Task: estimate the PET-OMat-S (machine-learned potential) result for a (11$\bar{2}$0) slab of rhombohedral PbSnSSe (R3m, no. 160) (6.4 Å film).
Answer: E$_{surf}$ 0.39 J m⁻²

Task: estimate the PBE result for a Ti atom occupying a Zr lattice site (Ti$_{Zr}$) in cubic MgZrRuGa (F$\bar{4}$3m, no. 216) (1 in 8).
Answer: density of states within about 0.4 eV of the Fermi energy 0.579 states/eV per atom

Q: What does rev-vdW-DF2 give for a free-standing 2D crystal of monoclinic SnGeSb$_4$Te$_8$ (P2/m, no. 10) (2 layers) (remark: doubtful)?
A: The energy of cleavage is 0.33 J m⁻².

Q: What does PBE0@PBE give for a (010) slab of monoclinic In$_2$GaAlAs$_3$P (Cm, no. 8) (10.3 Å film)?
A: The calculated energy gap is 2.14 eV.